DFT results

Task: estimate the PBEsol result for Zr$_4$NbZn$_3$ [Im-3m, cubic].
Answer: PBEsol orientation-averaged coefficient of linear thermal expansion α at 300 K in the full quasiharmonic approximation 10.1 ppm/K and proportion of the expansion from γ > 0 modes offset by γ < 0 modes at 300 K in PBEsol 0.0 %

Q: What does PBEsol, fully quasi-harmonic give for Ca$_3$Au$_3$SnAs$_2$ [P-62m, hexagonal]?
A: The PBEsol orientation-averaged coefficient of linear thermal expansion α at 300 K in the full quasiharmonic approximation is 23.6 ppm/K.